1. Tl2H2S (C2/m): r2SCAN + SOC valence spin splitting 0.00 meV, valence spin splitting coefficient α 0.00 eV Å, conduction spin splitting 0.00 meV, conduction spin splitting coefficient α 0.00 eV Å